Computed values

SiO$_2$(101) (α-cristobalite, 4.9 single silanols/nm²), band of the Si-O stretch of OH bonded to Si and Zr (one mode per cell) at the reacting site after the step Zr-O-H* + HfCl4 → Zr-O-HfCl3* + HCl (earlier: ZrCl4 binds at O-H and loses Cl as HCl, then H2O replaces the grafted group's Cl with OH, releasing HCl (three times)), 1.6 nm² cell
functional: rev-vdW-DF2
remark: the product may have lower forms
avg. bond length (stretching bonds): 1.696 angstrom